Computed values

According to DFT (r2SCAN), La$_6$Co$_2$Al [Immm, #71] has an average QTAIM charge of La of 0.72 e, an average QTAIM charge of Co of -1.53 e and an average QTAIM charge of Al of -1.24 e.
At the DFT (r2SCAN) level, Ca$_8$MgRh$_2$ [C2/m, #12] shows an average QTAIM charge of Ca of 1.10 e, an average QTAIM charge of Mg of -2.19 e and an average QTAIM charge of Rh of -3.29 e.
At the r²SCAN+rVV10 level, NaI$_2$ [C2/c, #15] shows an average QTAIM charge of Na of 0.87 e and an average QTAIM charge of I of -0.43 e.
According to DFT (r2SCAN), KSb$_3$O$_4$Br$_2$ [Amm2, #38] has an average QTAIM charge of K of 0.84 e, an average QTAIM charge of Sb of 1.92 e, an average QTAIM charge of O of -1.29 e and an average QTAIM charge of Br of -0.71 e.
According to DFT (r2SCAN), Ti$_3$Rh$_5$Pd [P6$_3$/mcm, #193] has an average QTAIM charge of Ti of 1.53 e, an average QTAIM charge of Rh of -0.81 e and an average QTAIM charge of Pd of -0.55 e.
At the DFT (r2SCAN) level, AgZn$_4$Al$_5$ [C2/m, #12] shows an average QTAIM charge of Ag of -0.94 e, an average QTAIM charge of Zn of -0.39 e and an average QTAIM charge of Al of 0.50 e.
At the DFT (r2SCAN) level, InVSe3 [P21/m] shows an average QTAIM charge of In of 1.14 e, an average QTAIM charge of V of 1.36 e and an average QTAIM charge of Se of -0.83 e.
At the DFT (r2SCAN) level, Ni$_2$GaGe$_2$ [Pmmn, #59] shows an average QTAIM charge of Ni of -0.29 e, an average QTAIM charge of Ga of 0.43 e and an average QTAIM charge of Ge of 0.08 e.
At the DFT (r2SCAN) level, Y$_2$Ti$_4$Zn$_3$N$_3$ [C2/c, #15] shows an average QTAIM charge of Y of 1.65 e, an average QTAIM charge of Ti of 1.42 e, an average QTAIM charge of Zn of -1.08 e and an average QTAIM charge of N of -1.91 e.
According to DFT (r2SCAN), Ca$_2$IrPdP$_2$ [Pmc2$_1$, #26] has an average QTAIM charge of Ca of 1.43 e, an average QTAIM charge of Ir of -0.85 e, an average QTAIM charge of Pd of -0.56 e and an average QTAIM charge of P of -0.73 e.
According to DFT (r2SCAN), Ti$_4$Ni$_3$Pd$_2$ [C2/m, #12] has an average QTAIM charge of Ti of 1.27 e, an average QTAIM charge of Ni of -0.85 e and an average QTAIM charge of Pd of -1.26 e.
According to DFT (r2SCAN), LiTl$_2$SbO$_6$ [R3, #146] has an average QTAIM charge of Li of 0.92 e, an average QTAIM charge of Tl of 1.63 e, an average QTAIM charge of Sb of 3.00 e and an average QTAIM charge of O of -1.20 e.
According to DFT (r2SCAN), BaLa8Ir4 [C2/m] has an average QTAIM charge of Ba of 0.44 e, an average QTAIM charge of La of 1.04 e and an average QTAIM charge of Ir of -2.18 e.
According to DFT (r2SCAN), Sr$_3$CrN$_4$ [Pmn2$_1$, #31] has an average QTAIM charge of Sr of 1.47 e, an average QTAIM charge of Cr of 1.81 e and an average QTAIM charge of N of -1.55 e.
According to DFT (r2SCAN), Rh3InPbS2 [R-3m] has an average QTAIM charge of Rh of -0.12 e, an average QTAIM charge of In of 0.82 e, an average QTAIM charge of Pb of 0.72 e and an average QTAIM charge of S of -0.59 e.
According to r²SCAN+U, Ca$_6$AlCr$_3$Si$_6$O$_{24}$ [C2/c, #15] has an average QTAIM charge of Ca of 1.61 e, an average QTAIM charge of Al of 2.61 e, an average QTAIM charge of Cr of 1.93 e, an average QTAIM charge of Si of 3.30 e and an average QTAIM charge of O of -1.58 e.